First-principles data

the (010) monoclinic TiNbAl₆ surface in #12 (7.7 Å slab) was studied in r2SCAN meta-GGA, where its DOS within ~0.2 eV of E_F equals 0.579 states/eV per atom.
The (110) surface of Ti3Mo4 in C2/m (4.2 Å film) was studied in optB88-vdW, where its DOS within ~0.2 eV of E_F equals 1.440 states/eV per atom.